First-principles data

When Ba₂CPNIBr [No. 8] (1/1 superlattice) is calculated with DFT (r2SCAN), the average electron effective mass is 1.09 m_0.